According to PET-MAD-S 1.6 (machine-learned potential), ordered Si0.5Ge0.5 (Amm2) has a lowest q = 0 optical phonon frequency ν_opt (minus sign if imaginary) of 76.25 cm⁻¹.